First-principles data

Compound, Symmetry, Case, Theory, Result
MoNb2Zr3N6, P-6m2, "neutral molybdenum-on-zirconium antisite (site 2 of 2), calculated in a cell of 48 atoms", HISS, "near-Fermi-level density of states (DOS, window half-width ≈ 0.4 eV) 0.296 states/eV per atom"
TaNbCu3Al3, P4mm, "Li substituting for Cu (next to 2 Al, 6 Cu, 2 Nb and 2 Ta), 1 in 12", SG4, "near-Fermi-level density of states (DOS, window half-width ≈ 0.4 eV) 0.569 states/eV per atom"
Co9IrRu4, P3m1, "substitutional manganese impurity at the cobalt site (site 2 of 9), 11.1% Mn doping", DFT-PBEsol, "near-Fermi-level density of states (DOS, window half-width ≈ 0.4 eV) 1.165 states/eV per atom; spin polarization ratio near the Fermi energy -7.92 %; largest local spin magnetic moment μ_spin 1.675 μB"
manganese distannide (MnSn2), I4/mcm, "substitutional beryllium impurity at the tin site, 1 out of 16", DFT-r2SCAN, "near-Fermi-level density of states (DOS, window half-width ≈ 0.4 eV) 0.533 states/eV per atom; spin polarization ratio near the Fermi energy -28.25 %; total spin moment per cell 27.57 μB; largest local spin magnetic moment μ_spin 3.736 μB"